Simulation summary

compound & space group & system & method & remark & result \\
\hline
Sc4Si2TeSe & P2/m & - & DFT (r2SCAN) & - & volume 22 Å³/atom \\
Nb₂CN & Imm2, No. 44 & - & DFT (r2SCAN) & - & lattice constant a 3.003 Å; lattice constant b 5.721 Å; lattice constant c 5.203 Å; density 7.868 g/cm³; mean distance to the nearest neighbour 2.228 Å; shortest distance between two atoms 2.225 Å \\
ScHfRhCo & F-43m & (110) surface, 11.2 Å film & DFT-PBEsol & - & work function 4.1 eV \\
(112̄0) La₂IrAg surface & R3̄m, No. 166 & 8.4 Å film & SG4 & doubtful: it includes the strain energy of another functional's geometry & surface energy 1.0 J/m2 \\
(101̄0) ZrNiAuAl surface & P3̄m1, No. 164 & 11.0 Å film & WC & doubtful: it includes the strain energy of another functional's geometry & surface energy 2.4 J/m2 \\
Al₆AsP₅ & Cm, No. 8 & substitutional silicon on the phosphorus site (Si_P) (site 2 of 3), 1 in 15 & PET-OMat-S (machine-learned potential) & - & substitution energy 2.3 eV \\
Y₂PdGa & P2₁/m, No. 11 & neutral vacant yttrium site (Va_Y) (next to 4 Ga and 3 Pd), 32-atom cell, from the pure elements & DFT-PBEsol & - & defect formation energy 2.8 eV \\
ZrPt5Zn4 & P4/mmm & - & r2SCAN+SOC & doubtful: it includes the strain energy of another functional's geometry & energy of formation -0.7 eV/atom \\
Ba₃CaFe₂O₉ & P3̄m1, No. 164 & neutral calcium-on-barium antisite defect (Ca_Ba) (site 1 of 2), 30-atom cell & DFT-PBEsol & - & net spin moment of the cell 0.000 μB; largest spin moment on one atom 2.141 μB \\
(112̄0) KCaBiI₆ surface & P312, No. 149 & 7.9 Å film & HSE12s & - & electron affinity 3.9 eV \\
Ti4TaNb3Ru8 & R-3m & - & DFT (r2SCAN) & - & energy of formation -0.6 eV/atom \\
Nb₃MoN₄ & Amm2, No. 38 & - & MACE-MPA-0 (machine-learned potential) & - & energy of formation -0.9 eV/atom \\
Ni₃PdPt₄Sn₄ & Cm, No. 8 & - & PET-OMat-S (machine-learned potential) & - & volume 17 Å³/atom \\
sinoite (Si₂N₂O) & - & substitutional cobalt on the silicon site (Co_Si), 1 in 16 & DFT (LDA) & - & net spin moment of the cell 4.995 μB; largest spin moment on one atom 2.865 μB \\
Cu₄CdSn₃Bi₄ & P4̄3m, No. 215 & - & MACE-MPA-0 (machine-learned potential) & - & shear modulus (Hill average) 9.53 GPa; Young's modulus (Hill average) 26.97 GPa; highest zone-centre vibration of the computed cell 107.1 cm⁻¹; energy of mixing from CuSnBi and CuCdBi in the F-43m structure -1.485 meV/atom; Poisson's ratio (Hill average) 0.416; longitudinal speed of sound in a polycrystal 2.748 km/s \\
SrAg₂GaSn & I4mm, No. 107 & - & hybrid DFT (HSE06) & - & density of states within about 0.4 eV of the Fermi level 0.363 states/eV per atom \\